Calculated properties

| crystal | space group | method | formation energy [eV/atom] | measured |
|---|---|---|---|---|
| LiBO2 | Pca21 | r2SCAN meta-GGA | -2.56 | LiBO2 (P21/c): formation enthalpy -1032.2 kJ/mol (298.15 K) |
| CaFeF6 | P42/mcm, No. 132 | r²SCAN+U | -2.89 | - |